First-principles data

At the r²SCAN level, TaW7 (space group R-3m) shows an absorption of a small sphere in water (400 to 700 nm) of 11 μm²/μm³ and an absorption of a small sphere in water (700 to 1350 nm) of 4.7 μm²/μm³.

At the r²SCAN level, Co2 Cu1 Y1 (space group R3m) shows an absorption of a small sphere in water (400 to 700 nm) of 14 μm²/μm³ and an absorption of a small sphere in water (700 to 1350 nm) of 5.0 μm²/μm³.

At the r²SCAN level, Ga3 Y2 Zn2 (space group Cmcm) shows an absorption of a small sphere in water (400 to 700 nm) of 12 μm²/μm³ and an absorption of a small sphere in water (700 to 1350 nm) of 4.6 μm²/μm³.

At the r²SCAN level, Co1 Pt2 S4 (space group Imma) shows an absorption of a small sphere in water (400 to 700 nm) of 17 μm²/μm³ and an absorption of a small sphere in water (700 to 1350 nm) of 3.3 μm²/μm³.

At the r²SCAN level, Ca2 In1 Sn2 (space group P4/mbm) shows an absorption of a small sphere in water (400 to 700 nm) of 13 μm²/μm³ and an absorption of a small sphere in water (700 to 1350 nm) of 7.0 μm²/μm³.

According to r²SCAN, Au2 Ga3 Y3 (space group Cmcm) has an absorption of a small sphere in water (400 to 700 nm) of 20 μm²/μm³ and an absorption of a small sphere in water (700 to 1350 nm) of 6.0 μm²/μm³.

At the r2SCAN+rVV10 level, Se2 Te5 Y5 (space group C2/m) shows an absorption of a small sphere in water (400 to 700 nm) of 3.5 μm²/μm³ and an absorption of a small sphere in water (700 to 1350 nm) of 4.2 μm²/μm³.

According to r²SCAN, Cu2 Pd9 Sc1 (space group P4/mmm) has an absorption of a small sphere in water (400 to 700 nm) of 17 μm²/μm³ and an absorption of a small sphere in water (700 to 1350 nm) of 4.1 μm²/μm³.

At the r²SCAN level, Ru3 Zr7 (space group P6_3mc) shows an absorption of a small sphere in water (400 to 700 nm) of 11 μm²/μm³ and an absorption of a small sphere in water (700 to 1350 nm) of 4.0 μm²/μm³.

According to r²SCAN, Ir1 N2 Zr4 (space group Cmcm) has an absorption of a small sphere in water (400 to 700 nm) of 18 μm²/μm³ and an absorption of a small sphere in water (700 to 1350 nm) of 4.5 μm²/μm³.

At the r²SCAN level, Sc2Co5B4 (space group Fmmm) shows an absorption of a small sphere in water (400 to 700 nm) of 17 μm²/μm³ and an absorption of a small sphere in water (700 to 1350 nm) of 4.7 μm²/μm³.

At the r²SCAN level, Rh1 Ru5 V2 (space group I4/mmm) shows an absorption of a small sphere in water (400 to 700 nm) of 6.3 μm²/μm³ and an absorption of a small sphere in water (700 to 1350 nm) of 2.4 μm²/μm³.